crystal	space group	functional	λ at the reflectance dip [nm]	minimum reflectance of the dip [%]
orthorhombic molybdenum hemicarbide	-	DFT (r2SCAN)	630	55
Rb8PaO6	R-3	r2SCAN+rVV10	420	4
AgAl4Zn5	C2/m, no. 12	DFT (r2SCAN)	470	77
Cu7Sn	Fm-3m, no. 225	DFT (r2SCAN)	480	55
Ag2Au	I4/mmm, no. 139	DFT (r2SCAN)	410	28
Pd3Te2	Cmcm, no. 63	DFT (r2SCAN)	410	38
tetragonal spinel copper manganite	-	r2SCAN+U	490	9
AlIrPdTi	F-43m, no. 216	DFT (r2SCAN)	630	38
Ta3Ti	P4/mmm, no. 123	DFT (r2SCAN)	530	35
Cu4In2MnSc	P4/mmm, no. 123	DFT (r2SCAN)	440	39
PdScZn11	C2/m, no. 12	DFT (r2SCAN)	510	54
ScNiRhZn	F-43m	DFT (r2SCAN)	450	42